{"formula": "hydroxylated (0001) surface of α-Al2O3 with a bridging OH density of 15.3 nm⁻²", "case": "F atom (in a molecule with no bond to the surface; bonded to Cl) of intact adsorbed ClF3, coverage 0.73 per nm²", "xc": "r²SCAN on r²SCAN+rVV10 geometries", "F Bader charge (ground state) [e]": -0.41}
{"formula": "clean m-HfO2(-111)", "case": "F atom (bonded to B, and to Hf of the surface; one of 2 alike) of intact adsorbed BF3, coverage 0.76 per nm²", "xc": "r²SCAN on r²SCAN+rVV10 geometries", "F Bader charge (ground state) [e]": -0.82, "net Bader charge of the core-ionized fluorine atom, core-hole charge included [e]": -0.03, "Bader electrons gained by the adsorbate upon core-hole creation (overestimates the charge transfer)": 0.17, "range (max − min) of F 1s shifts over like atoms in the initial-state approximation [eV]": 0.13}